First-principles data

vdW-DF gives Ti on the Sc site in YScInN3 (P3m1) (site fraction 1/4) (remark: doubtful: it includes the strain energy of another functional's geometry) a substitution energy of 1.5 eV. PBE+D3(BJ) predicts that As substituting for Se (site 1 of 3) in W3MoS5Se3 (P3m1) (1 in 9) has a substitution energy of 1.5 eV. PET-OMat-S (machine-learned potential) gives Se on the Br site in CsBr (I4/mmm) (-1.5% biaxial strain in the (001) plane, 1/16 doping) a substitution energy of 2.7 eV. PET-OMat-S+D3(BJ) (machine-learned potential) gives Sc on the Mo site (site 1 of 3) in MoSTe (Cm) (site fraction 1/9) a substitution energy of -1.0 eV. MACE-MPA-0 (machine-learned potential) predicts that P on the O site (3-fold site) in LaSc2RuO6 (R3) (site fraction 1/24) has a substitution energy of 4.0 eV. DFT-PBE predicts that As on the Se site in PtSeTe (P3m1) (site fraction 1/9) has a substitution energy of 0.2 eV. DFT-PBE predicts that Sn on the In site (site 2 of 4) in In7As4Sb3 (P1) (site fraction 1/14) (remark: doubtful) has a substitution energy of 0.5 eV. DFT-PBE predicts that Ge on the Ga site (site 3 of 3) in Ga3AlAs2P2 (P1) (site fraction 1/12) (remark: doubtful: it includes the strain energy of another functional's geometry) has a substitution energy of 1.5 eV.